| Crystal | Space group | System | Theory | Remark | Result |
|---|---|---|---|---|---|
| NbTaHf$_{2}$C$_{4}$ | Cmmm | - | PET-OMat-S (machine-learned potential) | without LO-TO splitting | highest-frequency Γ mode without LO–TO splitting 714 cm-1 |
| Ga$_{4}$AlSr | P6/mmm | - | r2SCAN+SOC | - | volume per atom 20.5 Å³/atom |
| Au$_{2}$Cs$_{3}$Cl | Immm | - | DFT (LDA) | - | calculated smallest valence-to-conduction band gap at the same k-point 2.324 eV |
| Mg$_{2}$BrI$_{3}$ | Pm | - | MACE-MPA-0+D3(BJ) (machine-learned potential) | - | volume per atom 32.6 Å³/atom |
| NaAlSbH | R3m | - | B1WC | - | calculated E$_{g}$ 2.08 eV |
| AlInP$_{2}$ | P$\bar{4}$m2 | at 2 gigapascals | DFT-r2SCAN | - | lowest ω$_{opt}$(Γ) (< 0 if imaginary) 61.74 cm-1 |
| SnSc$_{6}$Si$_{2}$Te$_{3}$ | C2/m | - | DFT-PBEsol | doubtful: it relaxed to a cell whose proportions differ from the given one's by over 8% | average DOS within approximately ±0.4 eV of the Fermi level 0.321 states/eV per atom; G$_{H}$ 36.56 GPa; E$_{Hill}$ 93.54 GPa; highest Γ-point phonon frequency of the simulation cell 314.3 cm-1; enthalpy of mixing ΔH$_{mix}$ from the R$\bar{3}$m end members Sc$_{2}$SiTe and Sc$_{2}$SnTe 6.254 meV atom⁻¹; Poisson's ratio (Voigt–Reuss–Hill average) 0.279 |
| InLuK$_{2}$O$_{4}$ | P2/m | - | DFT-r2SCAN | - | lattice parameter a 5.774 Å; b-axis length 3.343 Å; cell parameter along the c axis 6.466 Å; ρ$_{calc}$ 6.030 g/cm³; mean nearest-neighbour distance 2.360 Å; β angle of the conventional unit cell 107.6 ° |
| HgZnCd$_{4}$Se$_{6}$ | P1 | - | PET-OMat-S+D3(BJ) (machine-learned potential) | - | B$_{0}$ 51 GPa |
| GeSi7 | P3m1 | -1.5% biaxial strain in the (10-10) plane, other dimensions held | DFT-PBEsol | - | energy relative to the unstrained structure 6.784 meV atom⁻¹; average in-plane stress (tensile positive) -3.650 GPa |
| W$_{3}$Mo | P2/m | fixed TiW$_{3}$ cell | DFT-r2SCAN | - | average DOS within approximately ±0.2 eV of the Fermi level 0.429 states/eV per atom; avg. Fermi velocity v$_{F}$ 7.966 10⁵ m/s; intraband plasma frequency ω$_{p}$ (isotropic average) 7.623 eV; orientationally averaged ρλ figure of merit 8.056 10⁻¹⁶ Ω m² |
| Zn$_{4}$Hg$_{2}$S$_{3}$Se$_{3}$ | P3m1 | +2% [0001] uniaxial strain, lateral dimensions fixed | DFT-HSE06 | - | mean nearest-neighbour distance 2.436 Å; distance from zinc to the closest atom in its first coordination shell 2.359 Å; first-shell Zn bond distance (max.) 2.493 Å |
| NaGeP | R3m | - | DFT-PBEsol | - | C13 15.80 GPa; C33 66.33 GPa; C44 15.83 GPa; Poisson's ratio (Voigt–Reuss–Hill average) 0.235; polycrystalline longitudinal sound velocity 4.930 km/s; v$_{t}$ (polycrystal) 2.902 km/s |
| tetragonal zircon VBiO$_{4}$ | I4$_{1}$/amd | (001) biaxial strain, ε$_{∥}$ = +2.25%, ε$_{⊥}$ = 0 | DFT-HSE06 | - | calculated smallest valence-to-conduction band gap at the same k-point 4.151 eV; energy relative to the unstrained structure 9.782 meV atom⁻¹; average in-plane stress (tensile positive) 4.501 GPa |
| V$_{3}$S$_{2}$Se$_{3}$Te | Cm | - | DFT (LDA) | doubtful: it includes the strain energy of another functional's geometry | formation energy -0.82 eV per atom |
| CdCN$_{2}$ | R$\bar{3}$m | - | DFT-HSE06 | - | calculated E$_{g}$ 3.63 eV |
| Al$_{3}$CuMoNb | R3m | - | PET-OMAD-S (machine-learned potential) | without LO-TO splitting | highest-frequency Γ mode without LO–TO splitting 552 cm-1 |
| MoWTe$_{4}$ | R3m | - | DFT (LDA) | - | volume per atom 24.3 Å³/atom |
| MgNb2Si2 | P4/mbm | - | DFT-HSE06 | - | volume per atom 15.9 Å³/atom |
| Rb2LiIrI4Br2 | C2/m | - | vdW-DF2 | - | volume per atom 37.5 Å³/atom |
| Ge$_{3}$Si$_{5}$ | R3m | under uniaxial strain of +0.8% in the [0001] direction | DFT-HSE06 | - | lattice parameter a 3.902 Å; cell parameter along the c axis 38.59 Å; ρ$_{calc}$ 3.509 g/cm³; mean nearest-neighbour distance 2.387 Å; distance from silicon to the closest atom in its first coordination shell 2.365 Å; first-shell Si bond distance (max.) 2.421 Å |
| CaRb$_{2}$Cl$_{2}$I$_{2}$ | I4/mmm | at 4.5 gigapascals | DFT-PBEsol | - | lowest ω$_{opt}$(Γ) (< 0 if imaginary) 37.19 cm-1; average electronic part of the relative permittivity 3.423; direction-averaged n(0) 1.850; optical birefringence (extraordinary minus ordinary) 0.058 |
| Zn$_{2}$PdMg | P4/mmm | - | DFT-HSE06 | - | calculated E$_{g}$ 0.00 eV |
| Pt$_{3}$Ru$_{5}$ | P$\bar{6}$m2 | - | DFT-PBEsol | - | room-temperature resistivity 14.0 μΩ-cm |